Simulation summary

HSE06-D3//r2SCAN+rVV10 run on MoF6 adsorbed at the a-HfO2 surface with an F density of 6.7 per nm², molecular adsorption, coverage 0.84 nm⁻² (remark: not checked against measurements; one small patch, and a learned potential made the glass; the surface is metastable, as it has a lower form; a bond of the surface opens) finished: adsorption energy (negative if bound) = -1.49 eV
r2SCAN+rVV10 run on bare Cu(111), C atom (in a molecule with no bond to the surface; bonded to H and 2 C; one of 2 alike) of intact adsorbed pyrrole, coverage 1.14 per nm² finished: bond length C-H = 1.08 Å, shortest bond length C-C = 1.39 Å, longest bond length C-C = 1.43 Å, height above the adsorbate-free surface's top heavy atom = 2.5 Å
ωB97M-V//ωB97X-D3(BJ) run on gas-phase protolysis Pt(CH3)(NH2)(cod) + NH3 → Pt(NH2)2(cod) + CH4, cod: 1,5-cyclooctadiene (remark: this method missed its lab check on activation energies) finished: activation enthalpy at 298 K (from separated reactants, singlet path) = 189.5 kJ/mol
HSE06 on r2SCAN geometries run on initially bare Si(100), with buckled dimers (p(2×2)), then modified (added HCl: 5.1 per nm²), recoil ejection of H from the surface, kick along the outward normal to the H atom, which has 1 H-Si bond to the surface and lies 0.81 Å below the highest atom, 1.18 nm² cell at 0 K (remark: the same calculation in r2SCAN missed its lab check on differences between elements' cohesive energies) finished: frozen-atom removal energy (to take neutral H far away with every atom frozen) = 3.59 eV